DFT results

compound, space group, system, method, remark, κ_lat at room temperature with boundary scattering (L = 20 nm) [W/mK], κ_lat at room temperature with boundary scattering (L = 100 nm) [W/mK], κ_lat at room temperature with boundary scattering (L = 1000 nm) [W/mK]
zinc-blende GaP, #216, "F_P, off-centre F configuration, q = +2, n_def = 1 × 10^20 cm^-3, phonon–electron scattering omitted", HSE06 (partly with r2SCAN force constants) + T-matrix and Boltzmann transport, the same calculation in r2SCAN missed its lab check on dopants that give free carriers; the defect's scattering is probably a little low, 5.81, 10.6, 17.2